Computed values

AuS2TaO7 (Cmcm) was studied in rev-vdW-DF2, where its mean electron effective mass equals 0.84 electron masses. Li3NbS2Se2 (Cmm2) ((100) biaxial strain, ε = -1.6%) was studied in DFT (PBEsol) (remark: doubtful), where its mean electron effective mass equals 1.66 electron masses. Within r2SCAN+D3(BJ), SO2Cl2 (Fdd2) (at p = 1 GPa) (remark: doubtful: it relaxed to a cell whose proportions differ from the given one's by over 8%) is found to have a mean electron effective mass of 1.22 electron masses. CsKTeSe (P3m1) (+2.4% strain along [11-20], no Poisson relaxation) was studied in r2SCAN meta-GGA, where its mean electron effective mass equals 0.37 electron masses. Within HSE06 hybrid DFT, CuFeBr2I2 (P1) ((010) biaxial strain, ε = +2%) (remark: doubtful) is found to have a mean electron effective mass of 8.12 electron masses. Sc6TeO12 (R-3) was studied in DFT (PBEsol), where its mean electron effective mass equals 1.65 electron masses. LiCa2AgCl6 (R3) (at p = 1 GPa) was studied in vdW-DF, where its mean electron effective mass equals 0.57 electron masses. Within EV93, C18H8B2N4O4 (P-1) (at p = 3 GPa) (remark: doubtful) is found to have a mean electron effective mass of 2.32 electron masses. Within vdW-DF-C09, BiF4 (P1) is found to have a mean electron effective mass of 0.94 electron masses. Lu2S3 (Pnma) (+2% uniaxial strain along [001]) was studied in DFT (PBEsol), where its mean electron effective mass equals 0.41 electron masses. Al4ZrGeS10 (Amm2) ((100) in-plane biaxial strain of +1%, no out-of-plane cell relaxation) was studied in TASK (remark: doubtful), where its mean electron effective mass equals 1.23 electron masses. Pb3Ge5Se2Te6 (Cm) (+0.5% uniaxial strain along [100]) was studied in r2SCAN meta-GGA, where its mean electron effective mass equals 0.41 electron masses. Within PBEsol+D3(BJ), KNaSrCaI6 (R3) is found to have a mean electron effective mass of 0.31 electron masses. Within PBEsol+D3, InGa7Se7S (P3m1) (at 1.5 GPa) is found to have a mean electron effective mass of 0.11 electron masses. Cs2ZnSi (Cmcm) was studied in DFT (PBEsol) (remark: doubtful), where its mean electron effective mass equals 0.40 electron masses. Cd5BeS3Te3 (Cm) was studied in LAK, where its mean electron effective mass equals 0.17 electron masses. Within r2SCAN meta-GGA, Ba4SnGe3O12 (P1) (+2% biaxial strain in the (001) plane, other dimensions held) is found to have a mean electron effective mass of 0.54 electron masses. Within rVV10, C26H16O2 (P21/c) (+2% biaxial strain in the (010) plane) is found to have a mean electron effective mass of 1.70 electron masses. SOI2 (P2_1/m) (lattice fixed to that of SOBr2) was studied in PBEsol+D3, where its mean electron effective mass equals 1.29 electron masses. BeCd3S4 (I-42m) (-1% uniaxial deformation along [110]) was studied in r2SCAN meta-GGA, where its mean electron effective mass equals 0.20 electron masses. RbAlS2 (C2/c) was studied in r2SCAN meta-GGA, where its mean electron effective mass equals 0.34 electron masses. F (I-43m) was studied in HSE06+D3, where its mean electron effective mass equals 1.75 electron masses. ordered Mg0.25Cd0.75Te (I-42m) was studied in DFT (PBEsol), where its mean electron effective mass equals 0.09 electron masses. LiBrF6 (R-3m) was studied in HSE06 hybrid DFT (remark: doubtful), where its mean electron effective mass equals 2.42 electron masses. Within DFT (PBEsol), CdMg3S3Se (Amm2) is found to have a mean electron effective mass of 0.20 electron masses. Within DFT (PBEsol), Pb4CdSe2Te3 (I4mm) (remark: doubtful: the gap is so narrow that the bands may be inverted) is found to have a mean electron effective mass of 0.15 electron masses. h-WO3 (P6/mmm) ((11-20) biaxial strain, ε = +1%) was studied in r2SCAN meta-GGA, where its mean electron effective mass equals 0.28 electron masses. Measurements on unstrained WO3 (P21/c) find an electron mass of 0.9 m_e (298 K, approximate value). Within HSE06 hybrid DFT, KCa2BiO5 (Immm) is found to have a mean electron effective mass of 0.55 electron masses. Within r2SCAN meta-GGA, PbSbSe2I (C2/m) is found to have a mean electron effective mass of 0.30 electron masses. Li6TaBiO8 (Fmm2) (-2% uniaxial strain along [010]) was studied in r2SCAN meta-GGA, where its mean electron effective mass equals 1.11 electron masses. Sc6S2Se2Te5 (C2/m) was studied in r2SCAN+D3(BJ) (remark: doubtful), where its mean electron effective mass equals 0.60 electron masses. Cs4Mg2Cd2Sb3As (Fmm2) (at 1 GPa) was studied in r2SCAN meta-GGA, where its mean electron effective mass equals 0.22 electron masses.